Computed values

With r2SCAN+rVV10, we obtain for Nb2MoO7 (space group P1) a formation enthalpy of -2.65 eV/atom.
With r2SCAN+rVV10, we obtain for Co2NbMoS6 (space group P1) a formation enthalpy of -0.72 eV/atom.
With r²SCAN, we obtain for triclinic Ga2Ge3N4 (space group P1) a formation enthalpy of -0.29 eV/atom.
With r2SCAN+rVV10, we obtain for monoclinic Nb3S6Sb (space group Cm) a formation enthalpy of -1.10 eV/atom.
Calculations on tetragonal NbGe2 (niobium digermanide) (space group I4/mmm) (spin-paired calculation) with r²SCAN yield a formation enthalpy of -0.24 eV/atom. Experimentally, NbGe2 (P6222) has a formation enthalpy of -20.8 kcal/mol, or -0.301 eV/atom (298 K).
Calculations on Cu2Te (space group Pbcm) (no spin) with r2SCAN+rVV10 yield a formation enthalpy of 0.04 eV/atom. Experimentally, Cu2Te (hexagonal, P6/mmm) has a formation enthalpy of -0.144 eV/atom (298 K).
With r²SCAN, we obtain for Ba4CoS5 (space group Pnma) a formation enthalpy of -2.00 eV/atom.
Calculations on CuHfVO5 (space group P-1) with r²SCAN yield a formation enthalpy of -2.56 eV/atom.
With r2SCAN+U+rVV10, we obtain for orthorhombic CuO2Pd (space group Pmna) a formation enthalpy of -0.76 eV/atom.
With r2SCAN+rVV10, we obtain for Cu2CSe3 (space group Cmc21) a formation enthalpy of 0.25 eV/atom.
With r²SCAN, we obtain for monoclinic BaCu2S2 (space group P21/c) a formation enthalpy of -1.13 eV/atom.
Calculations on orthorhombic Au4S3Sr (space group Pnma) with r²SCAN yield a formation enthalpy of -0.66 eV/atom.